iridium monoboride (space group P4/nmm, no. 129) by hybrid DFT (HSE06) -> density of states within about 0.2 eV of the Fermi energy 0.236 states/eV per atom, average Fermi velocity 6.823 10⁵ m/s
CoMnTe2 (space group P-4m2, no. 115) by TM -> density of states within about 0.2 eV of the Fermi energy 0.981 states/eV per atom, average Fermi velocity 2.903 10⁵ m/s, spin polarization ratio near the Fermi energy 2.34 %, maximum atom-resolved spin moment 3.303 Bohr magnetons
Heusler Co2SiTi, (110) slab, d_slab = 4.0 Å by DFT (r2SCAN) -> density of states within about 0.2 eV of the Fermi energy 0.653 states/eV per atom, spin polarization ratio near the Fermi energy 13.26 %, maximum atom-resolved spin moment 0.795 Bohr magnetons
BaO6RhTe (space group P312, no. 149), (11-20) slab, d_slab = 7.8 Å by DFT (r2SCAN) -> density of states within about 0.2 eV of the Fermi energy 0.205 states/eV per atom, spin polarization ratio near the Fermi energy -99.91 %, maximum atom-resolved spin moment 0.608 Bohr magnetons